Computed values

RPBE at r²SCAN's lattice gives a complex of an O self-interstitial and a Ga antisite on the Zn site in monoclinic InGaZnO$_{4}$ in #10 (row-ordered Ga/Zn, charge state -1, C1 symmetry) (remark: further local modes may be missing) an average distance between the defect O atom and 2 neighboring Ga atoms of 1.820 angstrom.